Calculated properties

LDA gives SnReTe4 in P2/m a density of states within about 0.2 eV of the Fermi level of 0.526 states/eV per atom.